Calculated properties

r2SCAN+rVV10 run on BaLaCuSe₃ (space group Cmcm) (remark: without LO-TO splitting) finished: highest Γ-point phonon frequency = 191 cm-1
r2SCAN+U run on Co2Pd2O7 (space group Fd-3m) (remark: without LO-TO splitting) finished: highest Γ-point phonon frequency = 752 cm-1